Computed values

[HSE06 (relaxed in HSE06) + transition-state theory with r2SCAN prefactors] oxygen vacancy in amorphous In–Ga–Zn–O (In:Ga:Zn = 3:1:1), 168-atom supercell, sample 7 (remark: a learned potential made the glass; not checked against measurements; corrected for the glass's own relaxation): lg(D / cm² s⁻¹) at 100 °C for q = +2 = -12.5, lg(D / cm² s⁻¹) at 200 °C for q = +2 = -10.2, lg(D / cm² s⁻¹) at 300 °C for q = +2 = -8.8, lg(D / cm² s⁻¹) at 400 °C for q = +2 = -7.8
[rev-vdW-DF2] cyclo[CH2CH2CH2CH2CH2CH] adsorbed on Si-terminated C49-TiSi2(021) (axes a < c < b): net Bader charge of the adsorbate = -0.65 e, work function shift on adsorption at 1 adsorbate per 1.36 nm² = -0.46 eV, maximum harmonic vibrational wavenumber of the adsorbate = 2965 cm-1
[HSE06 on r2SCAN geometries] amorphous multicomponent oxide with In, Ga and Zn cations in a mole ratio of 1:1:4, O atom (bonded to 4 Zn; 3.17 Å from the defect) at interstitial H (charge +1; as a hydroxyl; nearest metals Zn at 2.3 Å, Zn at 2.4 Å, Zn at 2.4 Å, In at 2.5 Å and Zn at 2.6 Å) (remark: such values missed their lab check; a learned potential made the glass; includes a lasting rearrangement of the glass; the sign means little, as η is near 1): ¹⁷O QCC (C_Q) = -2.35 MHz
[PBEsol on rescaled r2SCAN geometries] iridium monosilicide (IrSi) (Pnma, no. 62), free-standing (001) slab, 0.63 nm thick,, [010] transport at 300 K, 8 atomic layers, two Si-terminated surfaces with an as-cut outer Si–Ir interlayer distance of 0.89 Å (remark: not checked against measurements): G_ball/W = 3.68 G₀/nm, area-specific ballistic conductance G_bal/A = 0.456 ×10¹⁵ S/m², Sharvin conductance per unit area relative to the bulk value = 0.658, conductivity normalised by its bulk value at the same constant τ = 0.522
[r2SCAN] SrSn4 (Cmcm, no. 63), r²SCAN meta-GGA geometry, axes labelled b, c, a from longest to shortest: Fermi velocity averaged over the Fermi surface = 8.87 ×10⁵ m/s
[LAK on r2SCAN geometries] amorphous multicomponent oxide with In, Ga and Zn cations in a mole ratio of 2:1:2, In atom (bonded to 5 O; 2.95 Å from the defect) at an O vacancy holding one H (charge -1; as H on metal; the missing O was bonded to 3 In; nearest metals In at 2.1 Å, In at 2.1 Å, In at 2.2 Å, Ga at 3.3 Å and In at 3.3 Å) (remark: such values missed their lab check, which had only other elements; a learned potential made the glass; metals trap two of the electrons, and in HSE06 such forms are almost never as stable as charge +1): ¹¹⁵In quadrupolar coupling constant C_Q = 150 MHz
[HSE06 (partly with r2SCAN force constants) + T-matrix and Boltzmann transport] wurtzite ZnO (P63mc), B on Zn's site, charge +1, no free-carrier scattering, 1e20 defects/cm³ (remark: the same calculation in r2SCAN missed its lab check on dopants that give free carriers): mean rate of pure mass-difference scattering of phonons by defects at 1.5 THz = 0.47 ns⁻¹, mean rate of pure mass-difference scattering of phonons by defects at 2 THz = 1.4 ns⁻¹, mean rate of pure mass-difference scattering of phonons by defects at 3 THz = 8.3 ns⁻¹, mean rate of pure mass-difference scattering of phonons by defects at 4 THz = 28 ns⁻¹
[binary-encounter-Bethe (BEB) theory on Hartree-Fock orbitals with an ωB97M-V threshold] gaseous GeBr3, name: tribromogermyl radical (remark: not checked against measurements): total electron-impact ionization cross section Q_ion(10 eV) = 0.100 Å², total electron-impact ionization cross section Q_ion(12 eV) = 0.467 Å², total electron-impact ionization cross section Q_ion(15 eV) = 2.81 Å², total electron-impact ionization cross section Q_ion(20 eV) = 6.72 Å², total electron-impact ionization cross section Q_ion(30 eV) = 11.3 Å², total electron-impact ionization cross section Q_ion(50 eV) = 14.3 Å²
[LDA] rutile TiO2 with 3 Ti replaced by Te in a supercell of 8 formula units, one special quasirandom structure, relaxed to zero stress, C2, a ≤ b in the ideal rutile setting (remark: not checked against measurements; the cell is polar, so this may be a frozen ferroelectric's response; undoped rutile TiO2 comes out much too soft; includes local shifts around the defects): ionic polarization calculated from formal charges = 20.8 μC/cm2
[HSE06-D3(BJ)//r2SCAN+rVV10] H-covered Si(001)-2×1, reaction H* + H* → H2(g) (recombinative desorption; both atoms leave one Ge atom) with both atoms from the first of two neighbouring top atoms that aren't dimerised (GeH-H and GeH-H), 2.36 nm² cell (remark: not checked against measurements; includes a rearrangement after desorption): E_des of the gaseous product = -0.12 eV
[transition-state theory on HSE06-D3(BJ)//r2SCAN+rVV10] Si0.5Ge0.5(100)(2×1) with two H per dimer (one on each atom), etch step (*Ge)2(*SiH)GeH + NF2(g) → (*Ge)2(*SiH)Ge• + NHF2(g) (NF2• taking H), in-plane cell area of 1.22 nm² (remark: this method missed its lab check on barriers; one random arrangement of the alloy; semilocal DFT tends to lower or remove radicals' barriers): base-10 logarithm of the reaction rate in s⁻¹ per unoccupied site, starting from the gaseous reactant at 1 Torr and 25 °C = -2.1, base-10 logarithm of the reaction rate in s⁻¹ per unoccupied site, starting from the gaseous reactant at 1 Torr and 250 °C = -0.1, base-10 logarithm of the reaction rate in s⁻¹ per unoccupied site, starting from the gaseous reactant at 1 Torr and 600 °C = 1.2, log10 of the rate constant in s⁻¹ for reaction from the adsorbed state at 25 °C = 6.7
[r2SCAN] P at the Cu(111)‖3C-SiC(111) coincidence interface, SiC being Si-terminated, A = 0.72 nm² per solute, coincidence lattice of 13:9 surface meshes, azimuthal rotation 13.9°, SiC strained by -1.4% and -1.4% (remark: this method missed its lab check; an idealized interface, with no sites tried inside the SiC; the conductor would break within itself first; includes a transfer of charge that parted faces wouldn't have): change in Griffith work of interfacial separation per solute atom (Rice-Wang, negative if embrittling), solute on the SiC fracture surface = -1.37 eV, solute-induced change in the work of separation per unit area, with the solute left on the SiC fracture surface = -0.31 J m-2
[DD-r2SCAN] IGZO (InGaZnO4) (P2/m, no. 10), defect pair of tin incorporated on the indium sublattice and a vacant oxygen site (Sn(In)–Va(O)), cation-ordered cell, In site with 6 O neighbours (mean In–O 2.19 Å), O site with 1 Ga + 3 In neighbours (mean 2.15 Å), total moment 0 μB at q = +3 and 1 μB at q = +2, metastable configuration at q = +2 (remark: one charge is never the lowest (negative U); the pair isn't bound at some charges; from an extrapolated curve; such values missed their lab check): E(q = +2, R_eq of q = +3) − E(q = +2, R_eq of q = +2) = 1.01 eV
[optB88-vdW//rev-vdW-DF2] the reaction SiF3CH3* → CH3* + SiF3* on Si-terminated hexagonal MoSi2(10-11) (remark: not checked against measurements): reaction energy for separately adsorbed reactants and products = -0.17 eV
[PBEsol] O vacancy in a stack of monoclinic HfO2(001) sandwiched between TaN(001) electrodes, interface 2, 1.9 Å from the electrode's outermost plane, site bonded to 2 Hf and 1 Ta, 7.5×10¹³ /cm² (remark: one site in one model; includes another atom's leaving its site; not checked against measurements): defect formation energy for electrons exchanged with the electrode Fermi level, with respect to O2 molecules = 5.00 eV, E_scav(O), this site → interstitial in the electrode interior (negative = exothermic) = 2.90 eV, scavenging energy for moving this site's O into an existing N vacancy in the electrode (negative = favourable) = 2.27 eV, O transfer energy from this site to the nearer interface (negative = favourable) = -0.74 eV
[harmonic transition-state theory on rev-vdW-DF2] reaction W((CH3)3CN)2(N(CH3)2)2* → W((CH3)3CN)2(CH3NCH2)(N(CH3)2)* + H* on W(110) (remark: this method missed its lab check on barriers): log₁₀ of the forward rate constant k_f (s⁻¹) at 200 °C = 8.3, log₁₀ of the forward rate constant k_f (s⁻¹) at 300 °C = 9.1, log₁₀ of the forward rate constant k_f (s⁻¹) at 400 °C = 9.7, log10 k_b (s⁻¹ per site, unit coverages) at 300 °C = -1.8, log₁₀ of the surface reaction probability per collision from the gas phase at 300 °C = 0.0
[r2SCAN] wurtzite GaN (P63mc), vacancy of Ga, net spin 3 μB at charge 0 and 2 μB at charge -1 (remark: the spin is unsure): generalised configuration coordinate offset ΔQ between the 0 and -1 charge states = 1.42 amu^½ Å, maximum ionic displacement between the 0 and -1 charge states = 0.08 Å
[CCSD(T)//ωB97X-D3(BJ)] metathesis reaction BCl3 + AlI3 → BCl2I + AlClI2 in the gas phase (remark: not checked against measurements): enthalpy change from reactants to products at 298 K = 15.4 kJ/mol
[r2SCAN+rVV10] a 3-atom Co cluster on bare ZrN(100), lowest form found, unreacted with the surface (remark: this method missed its lab check; its magnetic state differs between methods; the reference is hcp Co, though this method puts fcc lower): formation energy per atom with respect to bulk metal = 1.47 eV
[ωB97X-D3(BJ)] gaseous SnMeF, name: fluoro(methyl)tin: ZPE correction = 0.995 eV, lowest harmonic wavenumber ν̃_min = 90 cm-1, maximum harmonic wavenumber ν̃_max = 3150 cm-1
[ωB97M-V//ωB97X-D3(BJ)] reaction SbOF⁺(g) → SbF(g) + O⁺(g) (remark: not checked against measurements): 0 K dissociation energy = 8.11 eV
[r2SCAN+rVV10] MoSe2/WSe2/WSe2 van der Waals heterostructure (bottom/middle/top) in the AbA/CaC/AbA configuration, site letters run upward, cations lowercase and anions uppercase, layers constrained to equal in-plane lattice constants (remark: not checked against measurements): layer-resolved CBM weight (layer 2, numbered bottom to top) = 0.00 %, layer-resolved CBM weight (layer 3, numbered bottom to top) = 0.00 %
[HSE06] La_Hf substitution in the W(110)/amorphous HfO2/W(110) sandwich containing 6.2 extra O per nm², 7-fold O-coordinated site in a-HfO2, 9.1 Å from the electrode's outermost plane at interface 2, 8.8×10¹³ cm⁻² (remark: one site in one model): charge state of the defect when the electrode sets the Fermi level = -1 e, electrons donated by the defect to the electrode (Bader) = -0.37, shortest bond distance from the La atom, to a neighboring O = 2.27 Å, Bader effective charge of the La atom (negative = electrons gained) = 2.19 e
[a collision-limit estimate on ωB97M-V//PBE0-D3(BJ) with Lindemann falloff] the gas-phase reaction Al(CH3CH(CH2)CH3)2(Me-amd) → Al(CH3CH(CH2)CH3)(Me-amd)(CH2) + CH3CHCH3, Me-amd: N,N'-dimethylacetamidinate (remark: not checked against measurements): decadic logarithm of the maximum rate coefficient in s⁻¹ at 300 °C in 100 Pa of N2 = -9.7
[r2SCAN+rVV10] Ge(100)-(2×1) with the dangling bond of each dimer atom saturated by H, gain peak (mostly the antisymmetric deformation of CH3 bonded to N) in the infrared difference spectrum (after less before, reacting groups only, field normal to the surface, 20 cm-1 line width) of the step Ge-H* + Hf(NMe2)4 → Ge-Hf(NMe2)3* + HNMe2, simulation cell of 1.3 nm² (remark: not checked against measurements; this method's intensities are noisy on Si and Ge, and weak ones by twofold or more; the product may have lower forms): per-cell gain in infrared absorption intensity, given as that of one equally tall line = 6.5 km/mol
[B3LYP-D4/C-PCM] second reaction intermediate for cleavage of the Si–N bond in Si(NHSiH3)2F-NHSiH3 (silicon nitride cluster model) by NH2O⁻ in aqueous solution, 3 further explicit waters, etchant at 1 mol/L, associative path; at this point: adduct: r(Si–N_leaving) = 1.964 Å, Si–O distance to the incoming group = 1.702 Å, entering group–reaction centre–leaving group bond angle = 83 degrees
[transition-state theory on rev-vdW-DF2//r2SCAN+rVV10] amorphous Si3N4 with 4.3 NH2 and 4.3 NH per nm², RuO4 adsorbed, 1.16 nm² cell, gas at 10 Pa (remark: not checked against measurements; an electron probably moves on adsorption; its electronic state is in doubt; one patch of a glass that a learned potential made; the slab has a lower form): lg θ_eq for molecular adsorption at 250 °C, with no reactions considered = -7.9
[PBEsol + Landauer transport] P substituting for Al at the Σ3 (112)[1-10] symmetric tilt grain boundary in L12 Al3Sc, 0.61 solute atoms per nm² (remark: the same calculation in r2SCAN missed its lab check on pure metals' clean boundaries; may not be converged): excess specific resistance relative to the clean boundary = 0.020 fΩ m², specific resistance = 1.75 fΩ m², mean electron reflection probability = 49.7 %, ballistic Landauer conductance per unit area = 0.2837 ×10¹⁵ S/m²
[r2SCAN+rVV10] one Cs atom on free-standing nanoporous graphene with a pore made by removing one carbon hexagon, its 6 rim atoms replaced by N, adsorption site, 66-atom periodic sheet: work function on the side with the atom = 3.55 eV
[rev-vdW-DF2] Me-amd* + NH3* → HMe-amd* + NH2* on the Ru(10-11) surface, HMe-amd: N,N'-dimethylacetamidine, Me-amd: N,N'-dimethylacetamidinate (remark: the barrier may be too low, as DFT didn't follow the whole path): d_TS(N-H), breaking bond = 1.35 Å, d(N–H) at the transition state for the incipient bond = 1.25 Å, magnitude of the TS imaginary frequency with the slab atoms held fixed = 1067 cm-1, total net Bader charge of the adsorbed species in the TS geometry = -0.73 e, zero-point vibrational energy correction to the forward reaction barrier = -0.14 eV
[r2SCAN+rVV10 on rev-vdW-DF2 geometries] pristine (111) face of Cu2O, ordered monolayer of the phosphonic acid C11H25O4P (R-PO(OH)2 → RPO3H* + H*, R = 11-hydroxyundecyl, H* on a surface anion) (remark: not checked against measurements; a non-stoichiometric surface may be more stable; a small difference, which magnifies errors; at one density or more, not every molecule is bonded to the surface; at one density or more, protons moved, so the layer isn't quite the equation's product; at one density or more, includes a rearrangement of the surface): reaction energy per additional molecule as coverage goes from 3.23 to 4.84 nm⁻² (negative if favourable) = -2.9 eV
[rev-vdW-DF2] reaction Ni(iPr-dad)2(g) + Al(C2H5)3(g) → NiAl(s) + 4 CH3CCH(g) + 3 C2H4(g) + 4 HCN(g) + 15/2 H2(g), iPr-dad: 1,4-diisopropyl-1,4-diazabutadiene (remark: this method missed its lab check, putting depositions too far uphill): reaction energy (electronic) = 17.77 eV, Gibbs reaction energy at 200 °C, all gases at 1 bar each = 3.57 eV, Gibbs reaction energy at 300 °C, all gases at 1 bar each = 1.12 eV, Gibbs reaction energy at 400 °C, all gases at 1 bar each = -1.34 eV